[DFT-r2SCAN] monoclinic zirconium zinc telluride (Zr7Zn2Te2) in C2/m: shear modulus = 49 GPa, Young's modulus = 127 GPa
[DFT-r2SCAN] TiMoB2 in Amm2: shear modulus = 226 GPa, Young's modulus = 533 GPa
[r2SCAN+rVV10] trigonal bismuth indium telluride (BiIn2Te2) in P-3m1: shear modulus = 13 GPa, Young's modulus = 32 GPa
[DFT-r2SCAN] tetragonal Lu-Ni-In compound Lu2Ni2In in P4/mbm: shear modulus = 43 GPa, Young's modulus = 111 GPa